Simulation summary

formula; symmetry; system; functional; remark; γ_surf [J m⁻²]
tetragonal intermetallic RuPtNi2Al2(1 1 0); P4mm; 3.9 Å slab; HSE06; doubtful: it includes the strain energy of another functional's geometry; 1.9
monoclinic CoSi (cobalt monosilicide); P21/c; (1 0 0) slab, 7.6 Å slab; LDA; doubtful: it includes the strain energy of another functional's geometry; 2.6
rutile VO2; P42/mnm; (110) surface, 9.6 Å film; vdW-DF2; doubtful: it includes the strain energy of another functional's geometry; 0.6
monoclinic cesium thallium antimonide (Cs2TlSb); P21/m; (0 1 0) slab, 7.1 Å slab; PBEsol; -; 0.3
Hf2ZrRhAu2Al3; Amm2; (010) surface, 5.8 Å film; optB88-vdW; doubtful: it includes the strain energy of another functional's geometry; 2.1
orthorhombic hafnium copper carbide (Hf3CuC); Cmcm; (1 1 0) slab, 12.6 Å slab; PET-OMAD-S (machine-learned potential); -; 2.2
CaMg5Ag2; Immm; (100) surface, 7.2 Å film; PET-OMat-S (machine-learned potential); -; 0.7
trigonal rubidium lithium tin chloride (RbLiSnCl6); P312; (11-20) slab, 6.5 Å slab; SevenNet-0 (machine-learned potential); -; 0.1
tetragonal intermetallic Pd4Au3Sn(1 0 0); I4/mmm; 10.4 Å slab; PET-OMAD-S (machine-learned potential); -; 1.4
orthorhombic NiPS(1 1 0); Pca21; 7.7 Å slab; HSE12s; doubtful: it includes the strain energy of another functional's geometry; 0.6
Al2B2P3As; P3m1; (11-20) surface, 3.5 Å film; HSE06; -; 0.4
SrCa2Zn2Ga2; R-3m; (11-20) surface, 6.7 Å film; LDA; doubtful: it includes the strain energy of another functional's geometry; 1.2
Sc4CS3; I4/mmm; (100) surface, 12.6 Å film; PBEsol; -; 0.7
orthorhombic rubidium barium bromide (RbBaBr3); Pmmn; (1 0 0) slab, 9.8 Å slab; r2SCAN; -; 0.2
tetragonal intermetallic FePt3(1 0 0); I4/mmm; 3.9 Å slab; MACE-MPA-0 (machine-learned potential); -; 1.9
hexagonal intermetallic Sr2Ag3In6(10-10); P-62m; 21.9 Å slab; AM05; doubtful: it includes the strain energy of another functional's geometry; 0.7
tetragonal zirconium titanium silicide (Zr2TiSi2); P4/mbm; (1 0 0) slab, 3.4 Å slab; PBEsol; -; 2.6
Al3As2Sb; P63mc; (10-10) surface, 7.1 Å film; MACE-MPA-0+D3(BJ) (machine-learned potential); -; 0.7
MnPt2Ni9; P-3m1; (0001) surface, 12.4 Å film; r2SCAN; doubtful: it includes the strain energy of another functional's geometry; 1.7
tetragonal cesium vanadium fluoride (Cs2VF4); I4/mmm; (1 0 0) slab, 10.6 Å slab; HSE03; "not the ground state; doubtful: it includes the strain energy of another functional's geometry"; 0.4
BaSe2S; P-421m; (100) surface, 7.1 Å film; HSE06; -; 0.3
tetragonal intermetallic HfTiMnRh(1 1 0); P4mm; 8.7 Å slab; PBEsol; -; 2.5
Ba3Se2Po; P-3m1; (10-10) surface, 16.4 Å film; PET-MAD-S 1.6+D3(BJ) (machine-learned potential); -; 0.9
NbGe; P213; (001) surface, 10.2 Å film; HSE06; doubtful: it includes the strain energy of another functional's geometry; 1.9